Simulation summary

Al$_2$Ge$_2$O$_7$ (space group C2/m), at 9 GPa by DFT-HSE06 (remark: doubtful) => hole mass (harmonic mean over directions) 1.625 m_e
Ti4O5 (space group I4/m), +1% biaxial strain in the (001) plane by SevenNet-0 (machine-learned potential) => energy relative to the unstrained cell 1.709 meV/atom, mean in-plane stress, positive in tension 2.650 GPa